Simulation summary

[r2SCAN] shandite-type In2Ni3Se2, +1% biaxial strain in the (0001) plane: volume = 17 Å³ per atom
[PBEsol] dimanganese boride in No. 70: density of states within about 0.4 eV of the Fermi level = 0.982 states/eV per atom
[TM] PbSn4Se5 in R-3m: volume = 27 Å³ per atom
[PBEsol] Pb4Pd7NiHf4 in No. 215: density of states within about 0.4 eV of the Fermi level = 0.450 states/eV per atom
[r2SCAN] Ga2CaSr2As4 in No. 12, -3.6% biaxial strain in the (001) plane: volume = 24 Å³ per atom
[PBEsol] Zn7Hf in No. 225: Poisson's ratio (Hill average) = 0.362, longitudinal speed of sound in a polycrystal = 3.922 km/s, transverse speed of sound in a polycrystal = 1.825 km/s, elastic Debye temperature = 245.9 K
[r2SCANh] zinc silicon phosphide in No. 33, +0.75% uniaxial strain along [100]: onset of strong absorption (10 per μm) = 3.438 eV, reflectance at 589 nm = 27.56 %, refractive index at 589 nm = 3.211, extinction coefficient at 589 nm = 0.000, refractive index at 193 nm = 2.195, extinction coefficient at 193 nm = 2.878 [experimental value: unstrained ZnSiP2 (I-42d): refractive index = 3.06 (at 900 nm, in the basal plane, 300 K)]
[SCAN] KTlS in No. 62: energy of formation = -0.9 eV per atom